Computed values

Task: estimate the GGA-PBEsol result for the ZrNb₂C₃ (010) surface in Immm, #71 (6.8 Å thick film).
Answer: electronic density of states near the Fermi level (within about 0.2 eV) 0.254 states/eV per atom

Q: What does r2SCAN meta-GGA give for KLi₂Au₃P₂ in R3̄m, #166?
A: The atomic volume is 22 Å³/atom.

Q: What does GGA-PBEsol give for RuCo₂PtAl₄ in R3̄m, #166?
A: The wavenumber of the lowest-lying optical phonon at the Brillouin zone centre (negative if imaginary) is 114.7 cm-1.

Q: What does HISS give for Zn substituting for Mg in MgYIn in P-62m (16.7% Zn)?
A: The electronic density of states near the Fermi level (within about 0.4 eV) is 0.168 states/eV per atom.

Task: estimate the GGA-PBEsol result for Ca2Pt4AuSn3 in P-4m2.
Answer: electronic density of states near the Fermi level (within about 0.4 eV) 0.416 states/eV per atom

Q: What does GGA-PBEsol give for the (11-20) surface of Al5P2As2Sb in R3m (4.0 Å film)?
A: The E_surf is 0.6 J/m^2.

Task: estimate the GGA-PBEsol result for a Ta dopant on a U site in Cs₂UBr₆ in Fm3̄m, #225 (1-in-4 replacement).
Answer: maximum spin magnetic moment on a single atom 1.955 Bohr magnetons

Q: What does GGA-PBEsol give for MgCu₂In₂S₅ in Cm, #8?
A: The formation energy per atom is -0.7 eV atom⁻¹.

Q: What does HSE12 give for the Mg₃MnO₄ (100) surface in I4/mmm, #139 (10.6 Å thick film) (remark: not the ground state; doubtful: this k-mesh is coarse for a metal)?
A: The ionization potential is 3.5 eV.

Q: What does r2SCAN meta-GGA give for a neutral vacant Ti site in MgTiPt₆ in P4/mmm, #123 (32 atoms per supercell)?
A: The electronic density of states near the Fermi level (within about 0.4 eV) is 0.703 states/eV per atom.

Task: estimate the MACE-MPA-0 (machine-learned potential) result for BaLaBi in I4/mmm, #139.
Answer: formation energy per atom -0.8 eV atom⁻¹

Task: estimate the HSE06 hybrid DFT result for a neutral W vacancy (next to 3 Mo and 5 W) in W4Mo3 in C2/m (28-atom cell).
Answer: electronic density of states near the Fermi level (within about 0.4 eV) 0.398 states/eV per atom